{"compound": "calcium platinum silicide (Ca₂PtSi)", "space_group": "R3m", "system": "neutral Si-on-Pt antisite defect (SiPt), 28-site supercell", "method": "r2SCAN+SOC", "N(E) within ~0.4 eV of EF [states/eV per atom]": 0.588}